| Crystal | Symmetry | Case | Method | Maximum site-projected spin moment [μB] |
|---|---|---|---|---|
| monoclinic Cl4FeK(001) surface | #14 | film 4.9 angstroms in thickness | DFT-HSE06 | 4.033 |